{"formula": "BaAu2AlGe", "sg": "F222, no. 22", "xc": "PET-OMat-S (machine-learned potential)", "maximum zone-centre vibrational frequency of the computational cell [cm-1]": 216.5}
{"formula": "K2NaLiSSe", "sg": "Pmm2", "xc": "GGA-PBEsol", "maximum zone-centre vibrational frequency of the computational cell [cm-1]": 321.6, "excess enthalpy over a mechanical mixture of P4mm K2Li2SSe and P4mm K2Na2SSe [meV atom⁻¹]": 27.17}
{"formula": "SrCu3SO3", "sg": "Pm, no. 6", "xc": "MACE-MPA-0 (machine-learned potential)", "maximum zone-centre vibrational frequency of the computational cell [cm-1]": 488.4}
{"formula": "Sc2Te3 (scandium(III) telluride)", "sg": "C2/c, no. 15", "xc": "r2SCAN meta-GGA", "maximum zone-centre vibrational frequency of the computational cell [cm-1]": 258.6}
{"formula": "SrMgCdAs2O8", "sg": "R3, no. 146", "xc": "GGA-PBEsol", "maximum zone-centre vibrational frequency of the computational cell [cm-1]": 889.1}
{"formula": "YTeF", "sg": "C2/m, no. 12", "xc": "PET-MAD-S 1.6 (machine-learned potential)", "maximum zone-centre vibrational frequency of the computational cell [cm-1]": 418.1}
{"formula": "Ag2In4Ni2BiSb3", "sg": "C2, no. 5", "xc": "r2SCAN meta-GGA", "remark": "doubtful: the cells may differ in a second way, such as a distortion that only some of them made, so their differences needn't come from the stated change", "maximum zone-centre vibrational frequency of the computational cell [cm-1]": 164.4}
{"formula": "Cr2Ru5Ir", "sg": "I4/mmm, no. 139", "xc": "r2SCAN meta-GGA", "remark": "not the ground state; doubtful: the cells may be in different spin or electronic states, so their differences needn't come from the stated change", "maximum zone-centre vibrational frequency of the computational cell [cm-1]": 265.7}